Crystal	Space group	Method	Remark	Enthalpy of mixing ΔH_mix from the P6/mmm end members TiB2 and TiGa2 [meV atom⁻¹]
Ti2GaB3	Imm2, no. 44	PET-OMat-S (machine-learned potential)	doubtful: the cell and its end members may not have kept one structure	320.9
Ti2Ga3B	Imm2, no. 44	DFT-PBEsol	doubtful: the cell and its end members may not have kept one structure	311.3